Computed values

| Crystal | Symmetry | System | Functional | Result |
|---|---|---|---|---|
| CsYV<sub>2</sub>O<sub>7</sub> | R3m, #160 | temperature: 300 | PET-OMat, anharmonic (SCPH) (on a structure that the potential relaxed and DFT didn't) | static ω<sub>min</sub> in the supercell (SCPH, ML potential, T = 300 K) 24 cm^-1; lowest static phonon frequency among unit-cell-doubling modes at 300 K from SCPH using a machine-learning interatomic potential 24 cm^-1; degree of anharmonicity σ at 300 K from SCPH with a machine-learning potential 0.26; SCPH phonon free energy at 300 K using a machine learning interatomic potential 20.6 meV atom⁻¹; SCPH stabilisation temperature with a machine-learned force field 20 K |
| PdBi<sub>2</sub> | Pnnm, #58 | temperature: 300 | PET-MAD, anharmonic (SCPH) (on a structure that the potential relaxed and DFT didn't) | static ω<sub>min</sub> in the supercell (SCPH, ML potential, T = 300 K) 20 cm^-1; lowest static phonon frequency among unit-cell-doubling modes at 300 K from SCPH using a machine-learning interatomic potential 28 cm^-1; degree of anharmonicity σ at 300 K from SCPH with a machine-learning potential 0.25; SCPH phonon free energy at 300 K using a machine learning interatomic potential -67.8 meV atom⁻¹; SCPH stabilisation temperature with a machine-learned force field 0.0 K |
| CsAlCl<sub>4</sub> | Pnma, #62 | temperature: 300 | PET-MAD, anharmonic (SCPH) (on a structure that the potential relaxed and DFT didn't) | static ω<sub>min</sub> in the supercell (SCPH, ML potential, T = 300 K) 9 cm^-1; lowest static phonon frequency among unit-cell-doubling modes at 300 K from SCPH using a machine-learning interatomic potential 9 cm^-1; degree of anharmonicity σ at 300 K from SCPH with a machine-learning potential 0.35; SCPH phonon free energy at 300 K using a machine learning interatomic potential -46.4 meV atom⁻¹; SCPH stabilisation temperature with a machine-learned force field 0.0 K |
| BaSc2F8 | Fm-3m | temperature: 300 | PET-OMAD, anharmonic (SCPH), on a structure that the potential relaxed and DFT didn't | static ω<sub>min</sub> in the supercell (SCPH, ML potential, T = 300 K) -33 cm^-1; lowest static phonon frequency among unit-cell-doubling modes at 300 K from SCPH using a machine-learning interatomic potential -33 cm^-1; degree of anharmonicity σ at 300 K from SCPH with a machine-learning potential 0.39 |